When an O atom (bonded to 1 Ga and 2 Zn; 3.54 Å from the defect) at interstitial H (charge -1; as a hydroxyl; nearest metals Zn at 2.4 Å, Zn at 2.4 Å, In at 2.5 Å, Ga at 2.6 Å and In at 2.6 Å) in non-crystalline InGaZnO₄ formed by cooling at 270 kelvin per picosecond is calculated with HSE06 on r2SCAN geometries (remark: such values missed their lab check; a learned potential made the glass; metals trap two of the electrons, and in HSE06 such forms are almost never as stable as charge +1; the sign means little, as η is near 1), the quadrupole coupling C_Q of ¹⁷O is 4.71 MHz.